DFT results

crystal, symmetry, theory, result
ZrPbSi3Ge5, Imm2, DFT (PBEsol), density ρ 5.075 g/cm3; mean nearest-neighbour distance 2.467 Å; unit cell dimension a 4.009 Å; length of lattice vector b 4.010 Å; cell parameter along the c axis 30.36 Å; average bond length from Pb to its 4 closest atoms 2.678 Å
ordered Cs0.25Rb0.75Cl, Pm-3m, DFT (PBEsol), density ρ 2.996 g/cm3; mean nearest-neighbour distance 3.326 Å; unit cell dimension a 6.652 Å; average bond length from Cs to its 6 closest atoms 3.326 Å; average bond length from Rb to its 6 closest atoms 3.326 Å